Simulation summary

compound; space group; theory; remark; result
Ag3 Al2 Ga1; Pmmn; DFT-r2SCAN; -; "average net Bader charge per Ag atom -0.54 e; average net Bader charge per Ga atom -0.11 e; average net Bader charge per Al atom 0.86 e"
N4 Pr2 Pu1; Pbam; DFT-r2SCAN; -; total magnetization excluding 4f moments 0.00 μB per formula unit
C15 SrPt2; -; DFT-r2SCAN; metallic, and in good metals electrons carry most of the heat; "electronic thermal conductivity from the Wiedemann–Franz law at 300 K 29 W/mK; K/G 2.41; longitudinal speed of sound 3.91 km s⁻¹; sound velocity v_T (shear mode) 2.02 km s⁻¹; Debye-averaged speed of sound 2.26 km s⁻¹; Debye temperature (Θ_D) 248 K; minimum lattice thermal conductivity κ_min 0.60 W/mK"
As1 Ge1 K1 Te3; P2_1/m; r²SCAN+rVV10; -; "Ge quadrupolar coupling constant C_Q (absolute value) 28.6 MHz; position of the highest-frequency peak in the germanium NQR spectrum 4.76 MHz; V_zz at the As nucleus -2.48 ×10²¹ V/m²; EFG asymmetry parameter η at the As site 0.81; As quadrupolar coupling constant C_Q (absolute value) 18.7 MHz; position of the highest-frequency peak in the arsenic NQR spectrum 10.3 MHz"